Calculated properties

| Crystal | Symmetry | Method | Net magnetic moment [μB per atom] |
|---|---|---|---|
| VPt2Te6 | P-3m1 | rev-vdW-DF2 | 0.2 |